Computed values

With r²SCAN+rVV10, we obtain for an isolated slab with 5 metal-atom layers built from bulk ferroelectric Pca21 Hf0.5Zr0.5O2 in the (111) orientation (polar c axis, alternating Hf and Zr planes, 1 O adsorbed as peroxide on each surface per 45 Å² cell) (remark: not checked against measurements; includes the effect of the field from its faces' net charge) a half the slab's total excess 2D stress along the 7.14 Å lattice vector (tensile positive) of 3.62 N/m, an excess stress per surface transverse to the 7.14 Å cell edge (positive values tensile) of 3.88 N/m and an abs. excess shear stress (per face, along the 7.14 Å cell axis) of 0.54 N/m.